dicalcium silicate (Ca2SiO4) in No. 11 / r²SCAN + spin-orbit coupling / E_g (r2SCAN+SOC): 5.44 eV
RbNaAs2O6 in C2/c / DFT-HSE06 / calculated smallest valence-to-conduction band separation at the same k-point: 5.01 eV / calculated fundamental gap including spin–orbit effects: 4.98 eV
Ti2Cr3Co in No. 166 / DFT-r2SCAN / formation enthalpy: 0.03 eV atom⁻¹
YScRuSi2 in No. 119 / DFT-r2SCAN / Im ε_inter at ħω = 0.5 eV: 24 / Im ε_inter at ħω = 0.75 eV: 19 / Im ε_inter at ħω = 1 eV: 14 / Im ε_inter at ħω = 1.25 eV: 20 / Im ε_inter at ħω = 1.5 eV: 21 / Im ε_inter at ħω = 2 eV: 22
La5MgCu4 in P4/mmm / DFT-r2SCAN / hyperbolic bandwidth: 0.00 eV / mean interband ε″ (800–2500 nm): 26
ZrTi2Te4 in No. 12 / r²SCAN+rVV10 / average atomic basin volume of zirconium from Bader analysis: 15.9 Å^3 / average atomic basin volume of titanium from Bader analysis: 12.0 Å^3 / average atomic basin volume of tellurium from Bader analysis: 35.0 Å^3
C7H17Cl3NOTa in P-1 / r²SCAN+rVV10 shifted to the HSE06 gap / refractive index n for 589 nm light polarised at 12° to the c axis: 1.69 / real part of the refractive index at 589 nm with the electric field 6° off the a axis: 1.76 / index of refraction at 18° to the b-axis for a wavelength of 589 nm: 1.78
La7Mo7O30 in No. 148 / r²SCAN+U / B/G: 2.07 / longitudinal wave velocity: 5.57 km s⁻¹ / transverse sound velocity: 3.02 km s⁻¹ / Debye velocity: 3.37 km s⁻¹ / Debye temperature T_D: 425 K / κ_L,min: 1.2 W/m·K
Ba4IrGa3 in No. 25 / DFT-r2SCAN / bare intraband plasma frequency ħω_p: 2.04 eV / minimum unscreened plasma energy over polarizations: 1.33 eV / lowest plasmon energy: 9.53 eV / solar-weighted absorptance of an optically thick sample: 51 % / visible light transmittance of a 10 nm film: 33 % / hyperbolic bandwidth: 0.00 eV
Tl2ThU3O12 in No. 166 / DFT-r2SCAN / energy separation ΔE to the next valence band: 0.00 eV
Mg4PdPtSi2 in P-6m2 / DFT-r2SCAN / electronic density of states at the Fermi level N(E_F): 0.25 per eV per atom
AuHfN in No. 139 / DFT-r2SCAN / real permittivity ε′ at 633 nm: -0.74 / ε″(633 nm): 6.5